Simulation summary

rMS-RPBEl predicts that RhGe2 (Fm-3m) has a calculated band gap of 0.00 eV.
BEEF-vdW predicts that body-centered cubic Ag₃PO₄ has an optical transition energy (median) of 7.045 eV.